Simulation summary

With HSE06 on r2SCAN geometries, we obtain for an O atom (bonded to 4 Zn; 2.39 Å from the defect) at an O vacancy with one H 3.3 Å away (charge -1; as H on metal; the missing O was bonded to 2 In and 2 Zn; the metals nearest to the vacant site are In at 1.6 Å, Zn at 1.8 Å, Zn at 2.0 Å, Zn at 2.3 Å and Zn at 3.6 Å) in amorphous In-Ga-Zn oxide (In:Ga:Zn = 5:1:6) (remark: such values missed their lab check; a learned potential made the glass; it may ionize in a larger cell; metals trap two of the electrons, and in HSE06 such forms are almost never as stable as charge +1) a nuclear quadrupole coupling constant C_Q of ¹⁷O of 1.53 MHz.
Calculations on an O atom (bonded to 2 Ga and 1 Zn; to 3 Ga without the defect; 3.20 Å from the defect) at an O vacancy with one H 3.9 Å away (charge -1; as H on metal; the missing O was bonded to 1 In, 2 Ga and 1 Zn; the metals nearest to the vacant site are Zn at 1.5 Å, Ga at 1.8 Å, Ga at 2.1 Å, Zn at 2.6 Å and In at 3.6 Å) in a-InGaZnO (In:Ga:Zn = 2:3:1) with r2SCAN meta-GGA (remark: such values missed their lab check; a learned potential made the glass; metals trap two of the electrons, and in HSE06 such forms are almost never as stable as charge +1; the sign means little, as η is near 1) yield a nuclear quadrupole coupling constant C_Q of ¹⁷O of 4.54 MHz and a ηQ of 0.94.
Calculations on an O atom (bonded to 1 In, 1 Ga and 2 Zn; 3.86 Å from the defect) at interstitial H (charge +1; as a hydroxyl; nearest metals Zn at 2.4 Å, In at 2.7 Å, In at 2.8 Å, Zn at 2.9 Å and Ga at 3.2 Å) in a-InGaZnO (In:Ga:Zn = 1:4:1) with HSE06 on r2SCAN geometries (remark: such values missed their lab check; a learned potential made the glass) yield a nuclear quadrupole coupling constant C_Q of ¹⁷O of 3.51 MHz.
Calculations on an O atom (bonded to 2 Ga and 1 Zn; 3.07 Å from the defect) at interstitial H (charge -1; as a hydroxyl; nearest metals Ga at 2.3 Å, Zn at 2.4 Å, Ga at 2.5 Å, Ga at 2.5 Å and Zn at 2.7 Å) in amorphous gallium zinc oxide with an atomic Ga:Zn ratio of 2:1 with HSE06 on r2SCAN geometries (remark: such values missed their lab check; a learned potential made the glass; metals trap two of the electrons; includes a lasting rearrangement of the glass) yield a nuclear quadrupole coupling constant C_Q of ¹⁷O of 5.70 MHz.